{"formula": "tetragonal ordered Hf0.75Zr0.25O2", "sg": "P-42m, tetragonal", "xc": "LDA", "wavenumber of the lowest-lying optical phonon at the Brillouin zone centre (negative if imaginary) [1/cm]": 99.24}
{"formula": "trigonal CoAg3Cu2Sn6", "sg": "P-3m1, trigonal", "xc": "PBE", "density of states within about 0.4 eV of the Fermi energy [states/eV per atom]": 0.513}
{"formula": "monoclinic TaPtSe4", "sg": "C2/m, monoclinic", "case": "2 GPa", "xc": "PBE+D3(BJ)", "density of states within about 0.2 eV of the Fermi energy [states/eV per atom]": 0.563}
{"formula": "cubic Y4Sb2Te3", "sg": "P-43m, cubic", "xc": "r²SCAN", "lattice constant a [Å]": 7.180, "crystallographic density Dx [g/cm^3]": 4.405, "⟨dNN⟩ [Å]": 3.021, "minimum first-shell coordination distance d_min of Sb [Å]": 2.948, "longest Sb bond length in the first coordination shell [Å]": 3.270}
{"formula": "rhombohedral ordered Cd0.5Zn0.5Te", "sg": "R-3m, rhombohedral", "xc": "vdW-DF-cx", "formation enthalpy [eV atom⁻¹]": -0.2}
{"formula": "YSbTe2Se", "case": "isolated sheet", "xc": "PBE", "remark": "doubtful", "electron affinity [eV]": 4.7}
{"formula": "hexagonal AgIn3", "sg": "P63/mmc, hexagonal", "xc": "LDA", "remark": "doubtful", "density of states within about 0.2 eV of the Fermi energy [states/eV per atom]": 0.398}
{"formula": "monoclinic ZrSn3S8", "sg": "C2/m, monoclinic", "xc": "PBE0@PBE", "theoretical smallest valence-to-conduction band gap at the same k-point [eV]": 2.235}